compound	space group	method	formation energy per atom [eV/atom]
Hf$_3$GeO$_8$	I$\bar{4}$2m, tetragonal	r²SCAN+rVV10	-3.37
magnesium pyrosulfate	P$\bar{1}$, triclinic	DFT-r2SCAN	-1.79
SrNiH$_6$	R$\bar{3}$m, rhombohedral	DFT-r2SCAN	-0.24
Ca4Mg3H14	P-62m	DFT-r2SCAN	-0.50
lithium aluminum selenide	Pna2$_1$, orthorhombic	DFT-r2SCAN	-1.26
VFe$_3$Si$_2$	P$\bar{3}$m1, trigonal	DFT-r2SCAN	-0.32
sodium orthothioborate	C2/c, monoclinic	r²SCAN+rVV10	-1.13
MnCoP$_2$	Pmn2$_1$, orthorhombic	DFT-r2SCAN	-0.51
ZnInSbTe	R3m, rhombohedral	r²SCAN+rVV10	-0.32
Ba3CrO6	Cmc21	DFT-HSE06	-2.38
CeFe3B2	Cmmm	DFT-r2SCAN	-0.18
pyrite-type MgTe2	Pa-3	r²SCAN+rVV10	-0.72